Computed values

transition-state theory on HSE06-D3(BJ)//r²SCAN+rVV10 gives the etch step OH(g) → OH (on the site's own Si and its neighbour Si), with the surface's Si-Si parted (the first reaction of OH• near the Si-Si back bond of (*Si)(*SiH)2Si(OH)) on Si(110), with one H on each top Si atom (1.25 nm² cell) (remark: this method missed its lab check on barriers; a barrierless path may exist; a lower path may exist; another bond may react more easily; semilocal DFT tends to lower or remove radicals' barriers) a log10 k_forward (s⁻¹) from the initial state, 25 °C of 10.3, a log10 k_forward (s⁻¹) from the initial state, 250 °C of 11.3 and a log10 k_forward (s⁻¹) from the initial state, 600 °C of 11.8.
transition-state theory on rev-vdW-DF2//r²SCAN+rVV10 gives the reaction O-Ge(OEt)3* + H2O → O-Ge(OH)(OEt)2* + EtOH (co-reactant's ligand exchange; following O-H* + Ge(OEt)4 → O-Ge(OEt)3* + EtOH; the grafted Ge is bonded to one O of the surface) on α-cristobalite SiO₂(101) slab with 4.9 single Si–OH groups per square nanometer of surface (1.63 nm² supercell) (remark: r2SCAN+rVV10 missed its lab check on barriers; a higher saddle may lie on the way; the products lie above the transition state) a log10(k_f/s⁻¹) at 300 °C starting from the adsorbed pre-reaction complex of 5.1 and a log10(k_f/s⁻¹) at 400 °C starting from the adsorbed pre-reaction complex of 6.0.
transition-state theory on r²SCAN+rVV10 gives the reaction N-H* + N-InMe2* → (N)2InMe* + CH4 (later ligand exchange; following N-H* + InMe3 → N-InMe2* + CH4; the grafted In is bonded to one N and two NH2 of the surface) on β-Si₃N₄(0001) surface with 6.0 NH₂/nm² and 6.0 NH/nm² (1.50 nm² supercell) (remark: this method missed its lab check on barriers) a decimal log of the per-second rate constant for surmounting the reaction barrier at 100 °C of -2.6, a decimal log of the per-second rate constant for surmounting the reaction barrier at 200 °C of 0.6, a decimal log of the per-second rate constant for surmounting the reaction barrier at 300 °C of 2.8 and a decimal log of the per-second rate constant for surmounting the reaction barrier at 400 °C of 4.3.
transition-state theory on r²SCAN+rVV10 predicts that the etch step (*Ge)GeHF2 + HF(g) + H2O(g) → *GeH + GeHF3(g) + H2O(g) (HF breaking the last Ge-Ge back bond, with H2O as the proton's relay) on Ge(111) surface with each topmost Ge atom bonded to one H atom (1.25 nm² surface cell) (remark: this method missed its lab check on barriers; a lower path may exist) has a log₁₀[k(25 °C)/s⁻¹] for reaction from the adsorbed complex of -14.1, a log₁₀[k(250 °C)/s⁻¹] for reaction from the adsorbed complex of -3.0 and a log₁₀[k(600 °C)/s⁻¹] for reaction from the adsorbed complex of 3.0.
transition-state theory on RPBE//r²SCAN+rVV10 predicts that the reaction Ga(C2H5)2* → GaC2H5* + H* + C2H4(g) (β-hydride elimination; the group's β H atom goes to a surface As atom that is two bonds from its site) at a threefold atom at the trench's edge and the dimer atom that it bears (Ga-H and As-Ga(C2H5)2) on β2(2×4) GaAs (001) slab with an otherwise bare surface (2.55 nm² surface cell) (remark: not checked against measurements) has a decadic logarithm of the kinetic constant in 1/s from the starting configuration of the reaction path at 400 °C of -2.6, a decadic logarithm of the kinetic constant in 1/s from the starting configuration of the reaction path at 550 °C of 0.2 and a decadic logarithm of the kinetic constant in 1/s from the starting configuration of the reaction path at 700 °C of 2.2.
transition-state theory on HSE06-D3(BJ)//r²SCAN+rVV10 gives the reaction CH3* + H* → CH4(g) (recombinative desorption) at two bonded surface atoms (In-CH3 and Sb-H) on otherwise adsorbate-free InSb(110) surface (1.80 nm² surface cell) (remark: r2SCAN+rVV10 missed its lab check on barriers) a log10 of k in 1/s for the activated step at a temperature of 300 °C of 0.6, a log10 of k in 1/s for the activated step at a temperature of 400 °C of 2.4 and a log10 of k in 1/s for the activated step at a temperature of 500 °C of 3.8.
transition-state theory on r²SCAN+rVV10 predicts that the reaction O-H* + O-ZrCl3* → (O)2ZrCl2* + HCl (later ligand exchange; following O-H* + ZrCl4 → O-ZrCl3* + HCl; the grafted Zr is bonded to two O and one OH of the surface) on hydroxylated monoclinic HfO2(-111), with 2.3 terminal OH and 2.3 bridging OH per nm² (1.31 nm² cell) (remark: this method missed its lab check on barriers; a lower path may exist; the products lie above the transition state) has a decimal log of the per-second rate constant for surmounting the reaction barrier at 100 °C of -7.2, a decimal log of the per-second rate constant for surmounting the reaction barrier at 200 °C of -2.8, a decimal log of the per-second rate constant for surmounting the reaction barrier at 300 °C of 0.0 and a decimal log of the per-second rate constant for surmounting the reaction barrier at 400 °C of 2.0.